Calculated properties

Formula; Symmetry; System; Functional; Remark; Result
monoclinic ZrO2; -; C_Zr, neutral, C relaxed off the site, like an interstitial beside a vacancy, 1e20 defects/cm³, averaged over directions; HSE06 (partly with r2SCAN force constants) + T-matrix and Boltzmann transport; "the same calculation in r2SCAN missed its lab check; the host's anharmonic force constants fit less well than usual"; "loss of lattice thermal conductivity (LTC) at 300 K 24 %; thermal resistivity increment ΔW (300 K) 29 m K/kW"
gas-phase fragmentation of CF3OCH3⁺ to H⁺ and neutral CF3OCH2; -; parent molecule: methyl trifluoromethyl ether; ωB97M-V//ωB97X-D3(BJ); not checked against measurements; energy of dissociation at 0 K 6.37 eV
H abstraction from H2O2* by Me-amd* yielding OOH* and HMe-amd* on the (111) surface of rhodium; -; HMe-amd: N,N'-dimethylacetamidine, Me-amd: N,N'-dimethylacetamidinate; RPBE//rev-vdW-DF2; "further bonds break past the saddle; the top lies below the separated reactants or products"; activation barrier from reactants adsorbed at infinite separation 0.24 eV
hydrogen-passivated Si0.5Ge0.5(100)-(2×1) surface with a single H on every dimer atom; -; reaction Ge-H* + SiHCl3 → Ge-SiHCl2* + HCl, 1.22 nm² cell, gas at 10 Pa; transition-state theory on HSE06-D3(BJ)//r2SCAN+rVV10; "r2SCAN+rVV10 missed its lab check on sticking probabilities; an upper limit; one random arrangement of the alloy; other bonds change too; with estimated vibrations"; log10 of the rate constant from the adsorbed state in s⁻¹ at 250 °C -4.1
CH2NH adspecies on the Si termination of tetragonal MoSi2(112); -; -; r2SCAN+rVV10//rev-vdW-DF2; the same calculation in rev-vdW-DF2 missed its lab check on binding energies; "Gibbs adsorption energy within the harmonic approximation at 200 °C and 10 Pa -0.65 eV; Gibbs adsorption energy within the harmonic approximation at 300 °C and 10 Pa -0.38 eV; Gibbs adsorption energy within the harmonic approximation at 400 °C and 10 Pa -0.12 eV"
the gas-phase dissociative electron attachment e⁻ + Hf(NMe2) → Hf + NMe2⁻; -; -; ωB97M-V//ωB97X-D3(BJ); "not checked against measurements; an atom's spin-orbit lowering may be too small"; reaction threshold energy from thermochemistry at 0 K 3.40 eV
Cu; Fm-3m, no. 225; cleavage along a (111) plane doped with Sn at Cu sites, 4.52 Sn per nm² or 1 per 4 primitive cells of the plane, neutral cell, cut between atomic planes 2.06 Å apart; PBEsol on rescaled r2SCAN geometries; not checked against measurements; "rigid ΔW_sep per Sn atom (doped minus pure crystal) -1.15 eV; maximum traction under rigid separation (estimated at the r2SCAN peak-traction opening) 18.4 GPa; relative change in maximum cleavage stress with respect to the pristine crystal, estimated at the separation where the r²SCAN traction peaks -22.4 %"
gaseous BCl3(NHMe2); -; name: trichloro(dimethylamine)boron; ωB97M-V//ωB97X-D3(BJ); the ion is at best metastable; "B 2p character of the excess-electron orbital in the fragmented anion 35 %; Cl 3p character of the excess-electron orbital in the fragmented anion 27 %; B 2s character of the excess-electron orbital in the fragmented anion 17 %; fraction of the fragmented anion's excess-electron orbital lying outside the occupied free-atom shells 16 %; spatial extent (rms radius) of the excess-electron orbital in the fragmented anion 1.9 angstrom"
a-SiO2 slab with 4.1 surface OH per nm²; -; "reaction [C4H12NSi]* + Mo(cht)(CO)3 → [C4H12NSi]Mo(cht)(CO)2* + CO (Mo(cht)(CO)3 = tricarbonyl(cycloheptatriene)molybdenum) at a full inhibitor layer of bis(dimethylamino)dimethylsilane (bound by SiMe2(NMe2)2 + H* → SiC4H12N* + C2H7N; 2.1 per nm²), less one molecule per cell,, 1.45 nm² cell"; optB88-vdW//r2SCAN+rVV10; "not checked against measurements; one patch of a glass that a learned potential made; the reference layer relaxed to a lower form; the slab has a lower form"; "ΔE, separated reactants → adsorbed products 0.48 eV; ΔE, separated reactants → separated products 0.77 eV"
a-InGaZnO4 cooled at a rate of 270 × 10¹² K/s; -; "O atom (bonded to 2 In and 2 Zn; 3.98 Å from the defect) at interstitial H (charge +1; as a hydroxyl; nearest metals Ga at 2.4 Å, Zn at 2.5 Å, Zn at 2.6 Å, In at 2.9 Å and Zn at 2.9 Å)"; r2SCAN; "such values missed their lab check; a learned potential made the glass; includes a lasting rearrangement of the glass"; "nuclear quadrupole coupling constant C_Q of ¹⁷O 2.23 MHz; quadrupolar asymmetry 0.89"
diamond cubic Si; Fd-3m; interstitial Ti, charge +1, spin 3/2, about Td symmetry, nucleus: Si with 4 Si at 2.33 to 2.36 Å, 4.8 Å from the atom with the most spin, mean of 4 alike; HSE06; -; "Voronoi atomic spin population ρ 0.010 electrons; net s-electron spin within the atom's projector augmented-wave sphere 0.003 electrons; integrated d spin density inside the atomic PAW sphere 0.002 electrons"
a-TiO2 slab with 4.1 surface OH per nm²; -; "reaction O-H* + Ru(EtCp)2 → O-Ru(EtCp)* + EtCpH (Ru(EtCp)2 = bis(ethylcyclopentadienyl)ruthenium) at a full inhibitor layer of aniline (bound by aniline + OH* → C6H6N* + H2O; 2.7 per nm²), less one molecule per cell,, 1.46 nm² cell, gas at 10 Pa"; transition-state theory on rev-vdW-DF2//r2SCAN+rVV10; "not checked against measurements; an unconfirmed saddle; one patch of a glass that a learned potential made; the separated products may be too high; with estimated vibrations"; "log10(net TOF / s⁻¹) at 150 °C, without competing reactions -10.6; log10(net TOF / s⁻¹) at 250 °C, without competing reactions -8.6; log10(net TOF / s⁻¹) at 350 °C, without competing reactions -7.3"
the aqueous oxidation of the Si-Si bond of Si(OSiH3)2(SiH3)-SiH3 (a cluster model of silicon under its native oxide) by H2O2; -; 3 further explicit waters, etchant at 1 mol/L, multistep oxidation; PBE0-D3(BJ)/SMD//B3LYP-D4; this method missed its lab check; "maximum Gibbs energy rise from the reactants or any minimum to a later transition state at 25 °C 87.9 kJ mol⁻¹; base-10 logarithm of the per-bond Eyring rate in s⁻¹ at 25 °C and an etchant concentration of 1 mol L⁻¹ -2.6"
gaseous W(CO)4; -; name: tetracarbonyltungsten; ωB97M-V without VV10//ωB97X-D3(BJ); -; permanent electric dipole moment 4.82 D
adsorbed Al(CH2CHCH2)I2 on Al/Rh-terminated RhAl(110); -; -; optB88-vdW//rev-vdW-DF2; "the same calculation in rev-vdW-DF2 missed its lab check; some starts fell apart, so it may be short-lived"; "E_ads (negative if bound) -3.42 eV; energy of formation from Al(s), CH4(g), HI(g) and H2(g) -2.22 eV"
amorphous Si3N4 surface with 4.3 NH2 nm⁻² and 4.3 NH nm⁻²; -; "reaction Ru(chd)(CO)3 → Ru(chd)(CO)2* + CO (Ru(chd)(CO)3 = tricarbonyl(1,3-cyclohexadiene)ruthenium) at a full inhibitor layer of acetylacetone (enol) (bound by Hacac + NH2* → C5H7O2* + NH3; 3.4 per nm²), less one molecule per cell,, 1.16 nm² cell, gas at 10 Pa"; transition-state theory on r2SCAN+rVV10; "not checked against measurements; a lower path may exist; from a constrained structure, not a true saddle; its edge-sharing tetrahedra may be unusually reactive; one patch of a glass that a learned potential made; the slab has a lower form; with estimated vibrations"; "log10(net TOF / s⁻¹) at 150 °C, without competing reactions -21.1; log10(net TOF / s⁻¹) at 250 °C, without competing reactions -17.2; log10(net TOF / s⁻¹) at 350 °C, without competing reactions -14.5"
amorphous HfO2 with 6.7 OH per nm²; -; "surface Hf atom (bonded to 6 O, and to O of the adsorbate; 3.2 Å below the adsorbate-free surface's top heavy atom; one of 3 alike) beside intact adsorbed Hf(OMe)4, coverage 0.84 per nm²"; r2SCAN on r2SCAN+rVV10 geometries; one small patch, and a learned potential made the glass; "initial-state Bader charge of Hf (no core hole) 2.63 e; Bader charge on Hf in the core-hole state, including the charge of the hole 2.77 e; spread of the Hf 4f7/2 initial-state shifts across like atoms (highest minus lowest) 0.44 eV"
reaction SiN(CH3)2* → N(CH3)2* + Si* on Si-terminated MnP-type RhSi(011) (axes b < a < c); -; -; harmonic transition-state theory on RPBE//rev-vdW-DF2; -; "lg(k_fwd/s⁻¹) at 200 °C 13.0; lg(k_fwd/s⁻¹) at 300 °C 13.1; lg(k_fwd/s⁻¹) at 400 °C 13.1; log10 k_b (s⁻¹ per site, unit coverages) at 300 °C 8.2"
Ru; P63/mmc; Nb on Ru's site at the prismatic ⟨a⟩ edge dislocation, Burgers vector 1/3⟨11-20⟩, line along [0001], glide plane (1-100), one defect per 8.5 Å of line; r2SCAN on PBEsol geometries; this method missed its lab check in other metals; binding energy to the dislocation (positive = attractive) 1.23 eV
WHF5 adsorbed on W(110); -; -; RPBE//rev-vdW-DF2; "the same calculation in rev-vdW-DF2 missed its lab check; some starts fell apart, so it may be short-lived"; formation energy relative to W(s), HF(g) and H2(g) -2.66 eV
net ALD reaction WCl6(g) + 5/3 Si3H8(g) → WSi2(s) + 20/3 H2(g) + 3 SiCl2(g); -; -; ωB97M-V with measured sublimation enthalpies and rev-vdW-DF2's formation energy of the solid; this method missed its lab check; ΔH_rxn(298 K) -2.74 eV
gas-phase silylation Mo((CH3)3CN)2(N(CH3)2)2 + SiH4 → Mo((CH3)3CN)2(N(CH3)2)(SiH3) + HN(CH3)2; -; -; PBE0-D3(BJ)//ωB97X-D3(BJ); not checked against measurements; enthalpy of activation at 298 K (singlet pathway, from separated reactants) 107.2 kJ mol⁻¹
isolated neutral C–Na diatomic system; -; lowest electronic state found, relative to the separate atoms; scalar-relativistic LDA; not checked against measurements; "interaction energy ΔE_int at 0.3 Å 735.1 eV; interaction energy ΔE_int at 0.35 Å 520.4 eV; interaction energy ΔE_int at 0.4 Å 372.3 eV; interaction energy ΔE_int at 0.45 Å 269.1 eV; interaction energy ΔE_int at 0.5 Å 196.9 eV; interaction energy ΔE_int at 0.6 Å 109.4 eV"
atomic H adlayer on Si-terminated HfSi(210) (b < c < a); -; 1.07 nm² cell; RPBE//rev-vdW-DF2; "not checked against measurements; the surface itself rearranges; at best metastable in rev-vdW-DF2"; average formation energy per adsorbate with respect to H2 gas, 23.4 adsorbates/nm² 0.12 eV
surface dissociation step AlHF* + * → AlH* + F* on Al/Ir-terminated IrAl(110); -; -; harmonic transition-state theory on rev-vdW-DF2; this method missed its lab check on barriers; log10 k_b (s⁻¹ per site, unit coverages) at 300 °C 11.7
IM2 along the aqueous-phase pathway for Si–N bond breaking by the NH2O⁻ anion in the Si(NH2)2(OH)-NHSiH3 cluster model of silicon nitride; -; "3 further explicit waters, etchant at 1 mol/L, associative path; at this point: adduct"; B3LYP-D4/C-PCM; -; Si-N bond distance (bond to the leaving group) 2.180 angstrom
an isolated pair of neutral Cr and Y atoms; -; lowest electronic state found, head-on collision, by centre-of-mass energy; scalar-relativistic ωB97M-V; not checked against measurements; "turning-point distance for a collision energy of 1000 eV 0.578 angstrom; turning-point distance for a collision energy of 3000 eV 0.3987 angstrom"
gaseous TiF2(NH2)⁻; -; singlet, anion of: amidodifluorotitanium; ωB97X-D3(BJ); a ground state's spin is unsure; "Ti–F distance (center to ligand) 1.864 angstrom; Ti–N distance 1.986 angstrom; F–Ti–F angle 121 degrees; angle subtended at Ti by F and N 119 degrees"
gaseous TaF4(OSiMe3); -; name: tetrafluoro(trimethylsiloxo)tantalum; ωB97M-V//ωB97X-D3(BJ); -; "C 2p contribution to the orbital from which the electron is removed in vertical ionisation 61 %; Si 3p contribution to the orbital from which the electron is removed in vertical ionisation 12 %; O 2p contribution to the orbital from which the electron is removed in vertical ionisation 11 %; H 1s contribution to the orbital from which the electron is removed in vertical ionisation 8 %; root-mean-square radius of the orbital emptied on vertical ionisation 1.9 angstrom"
RuAl; Pm-3m; Fe migration by the vacancy mechanism, on Ru's site, paired with a vacancy of Ru, rich limits set by the pure elements or spontaneous vacancies, ignoring other compounds; optB86b-vdW on r2SCAN geometries; "the same calculation in r2SCAN missed its lab check; an upper bound; diffusion in real samples may be far faster"; "Q with thermal equilibrium vacancies (Ru-rich limit) 3.89 eV; Q with thermal equilibrium vacancies (Al-rich limit) 2.64 eV"
Si–H oxidation in Si(SiH3)F2–H (Si cluster model) by H2O2(aq); -; 3 further explicit waters, etchant at 1 mol/L, multistep oxidation; ωB97M-V/SMD//B3LYP-D4; "this method missed its lab check; probably too high, as this functional overestimates saddles with a long O-O bond"; "gas-phase electronic energy component of the Gibbs free energy of activation at 25 °C 6.0 kJ mol⁻¹; continuum solvation contribution to the Gibbs energy of activation at 25 °C 40.2 kJ mol⁻¹; zero-point energy contribution to the Gibbs free energy of activation at 25 °C -2.3 kJ mol⁻¹; thermal enthalpy component of the free energy barrier at 25 °C -1.8 kJ mol⁻¹; contribution of the entropy of activation to ΔG‡ at 25 °C (−TΔS‡) 55.1 kJ mol⁻¹"
gas-phase EI fragmentation pathway TeBr2 + e⁻ → TeBr + Br⁺ + 2e⁻; -; -; CCSD(T)//ωB97X-D3(BJ); not checked against measurements; reaction threshold energy from thermochemistry at 0 K 13.67 eV